First-principles data

We ran DD-PBE0 on HSE06 geometries on a vanadium dopant on an aluminum site in w-AlN (charge state +1, total spin 1/2, point group approx. Cs) (remark: sensitive to the k-mesh) and found that its N↑ − N↓ summed over all Al atoms is 0.03 electrons, its N↑ − N↓ summed over all N atoms is 0.00 electrons and its N↑ − N↓ summed over all V atoms is 0.96 electrons.
When an aluminum–carbon defect pair (Al_{Zr}–C_{O}) in baddeleyite (ZrO2) (S = 1/2 center of charge +2 and roughly C1 symmetry, on the O site coordinated by 3 Zr at 2.09 Å on average) is calculated with HSE06 hybrid DFT, the N↑ − N↓ summed over all Al atoms is 0.03 electrons, the N↑ − N↓ summed over all C atoms is 0.52 electrons, the N↑ − N↓ summed over all O atoms is 0.27 electrons and the N↑ − N↓ summed over all Zr atoms is 0.18 electrons.
We ran PBEsol on HSE06 geometries on a magnesium–hydrogen defect pair (Mg_{Al}–H_{i}) in theta-Al2O3 [C2/m, #12] (S = 1/2 center of charge +1 and roughly C1 symmetry, on the Al site coordinated by 6 O at 1.93 Å on average) (remark: HSE06, which gave the structure, may spread the hole too far) and found that its N↑ − N↓ summed over all Al atoms is -0.01 electrons, its N↑ − N↓ summed over all H atoms is 0.00 electrons, its N↑ − N↓ summed over all Mg atoms is 0.00 electrons and its N↑ − N↓ summed over all O atoms is 1.01 electrons.